When the band of the bend of OH bonded to Hf and Si (one mode per cell) at the reacting site before the step O-HfCl3* + HCOOH → O-HfCl2(O2CH)* + HCl (earlier: HfCl4 binds at O-H and loses Cl as HCl) on α-cristobalite SiO2(101) with 4.9 single silanols per nm² (1.6 nm² cell) is calculated with GGA-PBEsol (remark: not checked against measurements), the IR intensity per cell with the field normal to the surface is 110 km/mol.